DFT results

When Fe1 Ge1 Mn2 [#216] is calculated with DFT (r2SCAN), the formation energy is -0.05 eV per atom. When Bi1 O6 Sb1 W1 [#5] is calculated with DFT (r2SCAN), the formation energy is -1.82 eV per atom. We ran r2SCAN+U on Ca1 Fe1 Mg30 O32 [#123] and found that its formation energy is -2.99 eV per atom. When Ag6 Au1 Pt1 [#123] is calculated with DFT (r2SCAN), the formation energy is -0.05 eV per atom. We ran DFT (r2SCAN) on Ru1 Y4 Zn1 [#216] and found that its formation energy is -0.28 eV per atom. We ran r2SCAN+rVV10 on Y2MgSe4 [Pnma] and found that its formation energy is -1.96 eV per atom. We ran r2SCAN+U on Ni1 O8 P2 Pb2 [#14] and found that its formation energy is -2.11 eV per atom. When O5 Ti2 V1 [#15] is calculated with r2SCAN+U, the formation energy is -3.04 eV per atom.